Calculations on hexagonal rubidium cadmium chloride in P6₃mc, no. 186 (on the lattice of RbCdBr3) with r2SCAN yield a mean distance from the Cl site to its 2 nearest neighbours of 2.664 Å. Calculations on tetragonal KLaBiTaO₆ in P4mm, no. 99 with r²SCAN+rVV10 yield an electron effective mass of 0.48 electron masses. Calculations on rhombohedral SrAl₂TiO₆ in R32, no. 155 with PW91 yield a hole mass (harmonic mean over directions) of 1.379 m_e. Calculations on rhombohedral cadmium(II) chloride in R-3m, no. 166 (+1.5% biaxial strain in the (0001) plane, other dimensions held) with PET-OMat-S+D3(BJ) (machine-learned potential) yield a lowest optical phonon at the zone centre (negative if imaginary) of 121.7 cm⁻¹. Calculations on monoclinic NbMo₂Se₄ in C2/m, no. 12 (+1% uniaxial strain along [001]) with PBE yield a volume of 19.5 Å³ per atom. With PBEsol+D3(BJ), we obtain for orthorhombic InSbO₂Te₂ in Cmmm, no. 65 a density of states within about 0.2 eV of the Fermi level of 0.306 states/eV per atom. With PBEsol, we obtain for monoclinic Cu₂PbZrSe₄ in Pm, no. 6 a formation energy of -0.63 eV per atom. Calculations on Mn4SeTe3 in P4mm (+1% biaxial strain in the (001) plane, other dimensions held) with rev-vdW-DF2 yield a largest spin moment on one atom of 3.611 μB, an energy relative to the unstrained cell of 0.771 meV/atom and a mean in-plane stress, positive in tension of 0.577 GPa. With HSEsol, we obtain for KLaZr2O6 in Fm-3m a calculated smallest direct gap of 4.286 eV. Calculations on Be in P63/mmc (+1.6% biaxial strain in the (0001) plane, other dimensions held) with AM05 yield a density of states within about 0.2 eV of the Fermi level of 0.068 states/eV per atom, an energy relative to the unstrained cell of 4.524 meV/atom and a mean in-plane stress, positive in tension of 5.729 GPa. Calculations on trigonal InGaP₂ in P3m1, no. 156 (-1.6% biaxial strain in the (0001) plane) with PBEsol yield a lattice constant a of 3.922 Å, a lattice constant c of 6.644 Å, a density of 4.624 g/cm³, a mean distance to the nearest neighbour of 2.391 Å, a shortest distance from Ga to its first shell of neighbours of 2.350 Å and a longest distance from Ga to its first shell of neighbours of 2.388 Å. Calculations on LiInTe2 in R3m with PBE (remark: doubtful) yield an elastic constant C44 of 6.95 GPa, a Poisson's ratio (Hill average) of 0.315, a longitudinal speed of sound in a polycrystal of 2.667 km/s, a transverse speed of sound in a polycrystal of 1.386 km/s and an elastic Debye temperature of 142.8 K.